1. Cs2LiAlH6 (Fm-3m): SevenNet-l3i5 (machine-learned potential) lowest zone-centre optic mode frequency (negative when imaginary) -239.1 cm⁻¹
2. GeSi3 (P3m1), uniaxially strained by -0.8% along [0001]: Tersoff (force field) lowest zone-centre optic mode frequency (negative when imaginary) 142.4 cm⁻¹
3. diamond (C), (001) biaxial strain, ε = -1%: GFN1-xTB (tight binding) lowest zone-centre optic mode frequency (negative when imaginary) 1337 cm⁻¹
4. SnGe (tin germanide) (P63/mmc): PET-OMAD-S (machine-learned potential) lowest zone-centre optic mode frequency (negative when imaginary) 67.24 cm⁻¹
5. Sr2HfTaO6 (strontium hafnium tantalum oxide) (P4/mmm): MACE-MPA-0 (machine-learned potential) lowest zone-centre optic mode frequency (negative when imaginary) -107.8 cm⁻¹
6. B2 ZnY (Pm-3m), (111) biaxial strain, ε = +1%: GGA-PBEsol lowest zone-centre optic mode frequency (negative when imaginary) 137.9 cm⁻¹
7. Li2ZnCdP2 (P-4m2), +2% uniaxial strain along [100]: GGA-PBE lowest zone-centre optic mode frequency (negative when imaginary) 81.94 cm⁻¹
8. Ca2SSe (P-6m2): GGA-PBE lowest zone-centre optic mode frequency (negative when imaginary) 99.29 cm⁻¹, mean high-frequency relative permittivity 4.175
9. TiMg2SiO6 (Cm): GGA-PBEsol lowest zone-centre optic mode frequency (negative when imaginary) 115.0 cm⁻¹, mean high-frequency relative permittivity 3.472, n∞ (orientational average) 1.863
10. intermetallic Li6CoSn2 (P-62m): PET-OMat-S (machine-learned potential) lowest zone-centre optic mode frequency (negative when imaginary) -28.68 cm⁻¹
11. Zn3Hg2S2Se3 (R3m): Stillinger-Weber (force field) lowest zone-centre optic mode frequency (negative when imaginary) 35.74 cm⁻¹
12. TaNb3P4 (tantalum niobium phosphide) (C2): PET-OMat-S (machine-learned potential) lowest zone-centre optic mode frequency (negative when imaginary) 132.4 cm⁻¹